Within derived from a search for surface states (r2SCAN), AlN (F-43m, No. 216) is found to have a surface band gap as a percentage of the bulk gap at the semi-local level of 85 %. The (1 1 6) face of Ru3Ir5 (I-4m2, No. 119) was studied in r2SCAN, where its WF equals 5.2 eV.